Simulation summary

clean C54-TiSi2(001) slab, Zr atom (bonded to 3 N and 5 C, and to Si of the surface) of intact adsorbed ZrCp(NMe2)3, adsorption density 0.64 nm⁻² | r2SCAN+rVV10 (remark: the thin slab distorts; the surface is metastable, as it has a lower form; at best metastable, as a reacted form is lower) | shortest bond length Zr-N: 2.32 Å | longest bond length Zr-N: 2.35 Å | shortest bond length Zr-C: 2.64 Å | longest bond length Zr-C: 2.71 Å | bond length Zr-Si (to the surface): 2.78 Å | height above the adsorbate-free surface's top heavy atom: 2.7 Å
4H-SiC(0001):OH (all top Si atoms singly terminated), Zr atom (bonded to 4 N, and to O of the surface) of intact adsorbed Zr(NMe2)4, adsorption density 1.02 nm⁻² | r2SCAN+rVV10 (remark: an idealized termination; at best metastable, as a reacted form is lower) | shortest bond length Zr-N: 2.04 Å | longest bond length Zr-N: 2.14 Å | bond length Zr-O (to the surface): 2.57 Å | height above the adsorbate-free surface's top heavy atom: 2.6 Å
β-Si3N4(0001) with 6.0 OH and 6.0 NH per nm², Zr atom (in C12H33N4Zr; bonded to 4 N, and to O of the surface) of reacted Zr(NEtMe)4 (turned into C12H33N4Zr (with H from the slab, on O)), coverage 0.67 per nm² | r2SCAN+rVV10 (remark: the surface is metastable, as it has a lower form; other products may be lower) | shortest bond length Zr-N: 2.04 Å | longest bond length Zr-N: 2.40 Å | bond length Zr-O (to the surface): 2.23 Å | height above the adsorbate-free surface's top heavy atom: 2.3 Å